First-principles data

We ran ωB97X-D3(BJ) on gaseous TaCl4Br (name: bromotetrachlorotantalum) and found that its zero-point energy is 0.170 eV, its lowest harmonic wavenumber is 52 cm-1 and its highest harmonic wavenumber is 423 cm-1.

We ran ωB97X-D3(BJ) on gaseous Ga(EtCp)⁺ (doublet, cation of: (ethylcyclopentadienyl)gallium) and found that its zero-point energy is 3.777 eV.

We ran ωB97X-D3(BJ) on gaseous IrF2(NH2)⁺ (doublet, cation of: amidodifluoroiridium) and found that its zero-point energy is 0.865 eV, its lowest harmonic wavenumber is 192 cm-1 and its highest harmonic wavenumber is 3562 cm-1.

When gaseous TiCpMe3⁻ (doublet, anion of: (cyclopentadienyl)trimethyltitanium) is calculated with ωB97X-D3(BJ), the zero-point energy is 5.058 eV.

We ran ωB97X-D3(BJ) on gaseous SiCl2(OMe2)⁻ (doublet, in loosely held pieces, anion of: dichloro(dimethyl ether)silicon) and found that its zero-point energy is 2.263 eV.

When gaseous cyclopentanone is calculated with ωB97X-D3(BJ), the zero-point energy is 3.331 eV.

We ran ωB97X-D3(BJ) on gaseous Re(OH)3⁺ (quartet, cation of: trihydroxorhenium) (remark: a ground state's spin is unsure) and found that its zero-point energy is 1.093 eV, its lowest harmonic wavenumber is 150 cm-1 and its highest harmonic wavenumber is 3788 cm-1.

We ran ωB97X-D3(BJ) on gaseous HfBr(NMe2)3⁺ (doublet, cation of: bromotris(dimethylamido)hafnium) and found that its zero-point energy is 6.691 eV.

When gaseous SiH2I2 (name: diiodosilane) is calculated with ωB97X-D3(BJ), the zero-point energy is 0.521 eV, the lowest harmonic wavenumber is 86 cm-1 and the highest harmonic wavenumber is 2301 cm-1.

When gaseous Bi(vinyl)3⁺ (doublet, cation of: trivinylbismuth) is calculated with ωB97X-D3(BJ), the zero-point energy is 3.421 eV.

When gaseous TaBr2 (name: tantalum dibromide) is calculated with ωB97X-D3(BJ) (remark: a ground state's spin is unsure), the zero-point energy is 0.035 eV.

We ran ωB97X-D3(BJ) on gaseous AsH2 (name: arsenic dihydride) and found that its zero-point energy is 0.342 eV.

When gaseous CHF2O (name: difluoromethoxy radical) is calculated with ωB97X-D3(BJ), the zero-point energy is 0.647 eV, the lowest harmonic wavenumber is 482 cm-1 and the highest harmonic wavenumber is 2958 cm-1.

When gaseous AlBrI⁻ (singlet, anion of: bromoiodoaluminium) is calculated with ωB97X-D3(BJ), the zero-point energy is 0.038 eV.

We ran ωB97X-D3(BJ) on gaseous SiH3⁺ (singlet, cation of: silyl radical) and found that its zero-point energy is 0.609 eV.

We ran ωB97X-D3(BJ) on gaseous Al(NEt2)2⁻ (singlet, anion of: bis(diethylamido)aluminium) and found that its zero-point energy is 7.544 eV.